Calculated properties

Task: estimate the HSE result for K2PtSeS (C2/c) (remark: doubtful: it includes the strain energy of another functional's geometry).
Answer: formation energy referenced to the Immm phases of K2PtSe2 and K2PtS2 7.495 meV atom⁻¹

Q: What does HISS give for ordered K2PtSe1.5S0.5 (C2) (remark: doubtful: it includes the strain energy of another functional's geometry)?
A: The formation energy referenced to the Immm phases of K2PtSe2 and K2PtS2 is 4.893 meV atom⁻¹.